With HISS, we obtain for a Si dangling bond (backed by two Si and one Ge) near the interface of HfO2/SiO2 on Si0.75Ge0.25(001) strained to Si (0.5 Å into the Si0.75Ge0.25 from interface 1, the upper (001) face of Si0.75Ge0.25 against SiO2) (remark: one site in one model; one charge is only metastable; the same calculation in HSE06 failed its lab check on Si and SiC) a transition level above valence band of Si0.75Ge0.25 (+1/0) of -0.05 eV.
With HSE06 on r2SCAN geometries, we obtain for a Zn atom (bonded to 4 O at 1.94 to 2.09 Å) (the lower in coupling of 2 such) in amorphous oxide with a metal composition of In:Ga:Zn = 1:1:4 (quenched, defect-free, sample ID 3) (remark: such values missed their lab check; a learned potential made the glass) a quadrupole coupling C_Q of ⁶⁷Zn of 18.1 MHz.
With transition-state theory on HSE06-D3(BJ)//r2SCAN+rVV10, we obtain for H2 adsorbed on OH-terminated amorphous SiO₂ (4.1 groups/nm²) with Mo(CO)₅* from Mo(CO)₆ adsorption (CO given off as the byproduct) (A = 1.45 nm² per cell) (remark: not checked against measurements; one patch of a glass that a learned potential made; the slab has a lower form) a Arrhenius activation energy of molecular desorption (250 °C) of 0.01 eV, a log10 of the rate constant of molecular desorption in s⁻¹ (150 °C) of 11.1, a log10 of the rate constant of molecular desorption in s⁻¹ (250 °C) of 11.2, a log10 of the rate constant of molecular desorption in s⁻¹ (350 °C) of 11.2 and a log10 of the rate constant of molecular desorption in s⁻¹ (450 °C) of 11.2.
With rev-vdW-DF2, we obtain for the surface reaction MoO(OH)Br₂(ads) → MoOBr₂(ads) + OH(ads) on Mo/N-terminated β-Mo₂N(001) (remark: this method puts whole depositions too far uphill) a reaction energy (each species adsorbed separately) of 0.87 eV.